First-principles data

compound  symmetry  system  theory  largest lasting moment of a d shell in the paramagnet [μB]  largest instantaneous moment of a d shell [μB]
tetragonal RhPt<sub>2</sub>CuAl<sub>8</sub> intermetallic  P422, #89  Ag-on-Pt substitution (Ag<sub>Pt</sub>) (next to 8 Al and 2 Cu), substitution level 1/4  PBEsol+DMFT  0.006  1.094